Calculated properties

compound, symmetry, case, functional, remark, ω_max(Γ) [cm-1]
HfAsBi, P4/nmm, -, PET-MAD-S 1.6 (machine-learned potential), without LO-TO splitting, 191
B4PNSb2, R3m, -, PET-OMAD-S (machine-learned potential), without LO-TO splitting, 963
RbRhO2, R-3m, -, DFT-LDA, without LO-TO splitting, 529
GaAlB3N5, R3m, at 20 GPa, DFT (r2SCAN), without LO-TO splitting, 1302
Al4P2AsSb, Pmm2, -, GFN1-xTB (tight binding), without LO-TO splitting, 409
magnesium boron nitride, "P4/mmm, No. 123", biaxially strained by +1.5% in the (001) plane, DFT (PBEsol), without LO-TO splitting, 1733
TaMo7, P4/mmm, -, hybrid DFT (HSE06), without LO-TO splitting, 267
Sn3Si5, "I-42m, No. 121", -, GFN1-xTB (tight binding), without LO-TO splitting, 465